Pr3Si2S8Cl (space group C2/c, no. 15)
functional: r²SCAN
hole mass (at 5° from a): 1.5 m_e
hole mass (along b): 2.9 m_e
hole mass (at 5° from the normal to the ab plane): 4.8 m_e

RbOH·3H2O (space group P2_1/c, no. 14)
functional: r2SCAN+rVV10
hole mass (at 16° from the normal to the bc plane): 6.0 m_e
hole mass (along b): 15 m_e
hole mass (at 16° from c): 46 m_e

CaThP2O8 (space group P-1, no. 2)
functional: r²SCAN
hole mass (along b): 2.8 m_e
hole mass (at 17° from c): 7.0 m_e
hole mass (at 17° from the normal to the bc plane): 14 m_e

RbTlV2Cl8 (space group R-3)
functional: r2SCAN+U+rVV10
hole mass (in the ab plane): 4.1 m_e
hole mass (along c): 14 m_e

Rh4MgCu2S8 (space group R-3m, no. 166)
functional: r²SCAN
hole mass (in the ab plane): 1.5 m_e
hole mass (along c): 6.4 m_e

HgAgCsS2 (space group Cmme, no. 67)
functional: r2SCAN+rVV10
hole mass (along b): 0.55 m_e
hole mass (along a): 0.94 m_e
hole mass (along c): 1.5 m_e

VTl2Cl3F (space group Immm, no. 71)
functional: r2SCAN+U+rVV10
hole mass (along b): 22 m_e
hole mass (along a): 34 m_e

Zn2K2RbF7 (space group I4/mmm, no. 139)
functional: r²SCAN
hole mass (in the ab plane): 1.1 m_e

Li2CuNbS4 (space group Pmn21)
functional: r²SCAN
hole mass (along c): 4.3 m_e
hole mass (along a): 4.4 m_e
hole mass (along b): 15 m_e

InNbO4 (space group Cmcm)
functional: r²SCAN
hole mass (along a): 0.81 m_e
hole mass (along b): 2.1 m_e
hole mass (along c): 2.6 m_e

C8H16CuN4O2 (space group P-1)
functional: r2SCAN+rVV10
hole mass (at 18° from b): 22 m_e
hole mass (at 18° from the normal to the bc plane): 39 m_e

Ru2OBr8 (space group C2/m, no. 12)
functional: r2SCAN+rVV10
hole mass (at 14° from the normal to the bc plane): 0.52 m_e
hole mass (at 14° from c): 1.1 m_e
hole mass (along b): 32 m_e

CrSc2K3Se6 (space group C2/m, no. 12)
functional: r2SCAN+rVV10
hole mass (along a): 0.52 m_e
hole mass (along b): 0.54 m_e
hole mass (normal to the ab plane): 4.0 m_e

MgCaF4 (space group C2/c, no. 15)
functional: r²SCAN
hole mass (at 4° from the normal to the ab plane): 5.2 m_e
hole mass (at 4° from a): 12 m_e
hole mass (along b): 18 m_e

CH6F6N3P (space group R-3m, no. 166)
functional: r2SCAN+rVV10
hole mass (in the ab plane): 20 m_e
hole mass (along c): 30 m_e

NbGdO4 (space group I4_1/a, no. 88)
functional: r²SCAN
hole mass (in the ab plane): 2.4 m_e
hole mass (along c): 6.4 m_e